First-principles data

compound & space group & theory & remark & result & measured \\
\hline
orthorhombic Ba$_3$GaAs$_3$(011) slab & Pnma, orthorhombic & r²SCAN & - & surface energy 0.56 J/m² & - \\
tetragonal CaPd$_4$Si$_2$ & P4$_2$/mnm, tetragonal & r²SCAN & - & density 7.58 g/cm³; energy above competing phases 21 meV/atom; cohesive energy 4.74 eV/atom; states at Fermi level 0.51 per eV per atom & - \\
orthorhombic Pd$_6$Se(101) slab & Pnma, orthorhombic & r²SCAN & - & surface energy 1.12 J/m² & - \\
monoclinic FeScSb$_2$O$_6$ & P2$_1$/c, monoclinic & r2SCAN+U+rVV10 & - & density 5.25 g/cm³; energy above competing phases 34 meV/atom & - \\
monoclinic Pd$_2$SnRuTe$_6$ & P2$_1$/c, monoclinic & r2SCAN+rVV10 & - & volume 24.2 Å³ per atom & - \\
rhombohedral LiAl$_2$NbO$_6$ & R3, rhombohedral & r²SCAN & - & shear modulus 109 GPa; Young's modulus 273 GPa & - \\
tetragonal SnIr$_2$O$_6$ & P4$_2$/mnm, tetragonal & r2SCAN+rVV10 & - & density 9.98 g/cm³; energy above competing phases 71 meV/atom; cohesive energy 5.21 eV/atom & - \\
NaBe2Ni7ScAl12O36 & P-6 & r²SCAN & - & volume 9.3 Å³ per atom & - \\
hexagonal tungsten bronze-type AlF$_3$ & - & HSE06 & - & calculated band gap 10.26 eV & AlF3 (R-3c): band gap = 11.0 eV (approximate value) \\
monoclinic ZrMoO$_4$ & P2$_1$/c, monoclinic & r²SCAN & - & largest atomic moment 0.44 μB; magnetisation 0.00 T; lead of parallel spins over the best other order -11.6 meV per magnetic atom & - \\
Mg3BeO4 & Pca21 & r²SCAN & - & net moment 0.00 μB per atom & - \\
NaMgAlIrO6 & P312 & r2SCAN+rVV10 & - & calculated band gap 0.73 eV & - \\
Bi2CuInO6 & P21/c & r2SCAN+rVV10 & - & volume 13.5 Å³ per atom & - \\
monoclinic Co$_3$In$_2$P$_4$ & P2$_1$/m, monoclinic & r2SCAN+rVV10 & - & volume 15.6 Å³ per atom & - \\
BiMoO3 & P1 & r2SCAN+rVV10 & - & volume 15.4 Å³ per atom & - \\
trigonal Ti$_7$Te$_8$ & P3m1, trigonal & r2SCAN+rVV10 & - & volume 23.1 Å³ per atom & - \\
triclinic TiSn$_3$O$_5$ & P$\bar{1}$, triclinic & r2SCAN+rVV10 & - & density 5.43 g/cm³; cohesive energy 5.34 eV/atom & - \\
monoclinic BaNiTe$_3$ & P2$_1$/m, monoclinic & r²SCAN & - & net moment 0.00 μB per atom & - \\
monoclinic TiSn$_3$Sb$_5$ & Pm, monoclinic & GGA-PBEsol & - & calculated band gap 0.00 eV & - \\
rhombohedral Co$_3$AsP & R3m, rhombohedral & r2SCAN+rVV10 & - & net moment 0.00 μB per atom & - \\
trigonal LaNdMn$_2$As$_2$Te$_2$ & P3m1, trigonal & r2SCAN+rVV10 & 4f moments left out & net moment 0.00 μB per atom & - \\
orthorhombic BaB$_5$O$_4$(010) slab & Pmn2$_1$, orthorhombic & r²SCAN & - & surface energy 1.38 J/m² & - \\
hexagonal LiFe$_3$Ni$_3$SiP$_3$ & P$\bar{6}$m2, hexagonal & r²SCAN & - & net moment 0.00 μB per atom & - \\
monoclinic CuInSnGeAs$_4$ & Pc, monoclinic & r²SCAN & - & energy of formation -0.15 eV per atom & - \\